DFT-r2SCAN run on V3Mo3Ge2 (R32, rhombohedral) finished: formation enthalpy = -0.36 eV per atom